Simulation summary

r2SCAN meta-GGA predicts that AgIn2Ga (Amm2) has a states at the Fermi level of 0.37 per eV per atom.
r2SCAN meta-GGA gives LaNi$_{3}$Au$_{2}$ (P6/mmm) a states at the Fermi level of 0.72 per eV per atom.